Task: estimate the r²SCAN result for interstitial hydrogen at the Σ = 11 (113)[11̄0] symmetrical tilt grain boundary in fluorite-type CoSi₂ (solute in its most stable interstitial site, area per solute 0.94 nm²) (remark: not checked against measurements).
Answer: segregation energy from the CoSi₂ lattice interior, interstitial reference site (negative = stable segregation) -0.51 eV